We ran r²SCAN + spin-orbit coupling on holes in the valence band of langasite-type Ca3Al3NbSi2O14 (remark: The holes are so heavy that they may hop rather than move in bands, which the calculation assumes) and found that its peak τ-scaled power factor σS²/τ at 300 K is 14 ×10¹⁰ W/(m K² s), its peak τ-scaled power factor σS²/τ at 600 K is 17 ×10¹⁰ W/(m K² s) and its peak τ-scaled power factor σS²/τ at 900 K is 17 ×10¹⁰ W/(m K² s).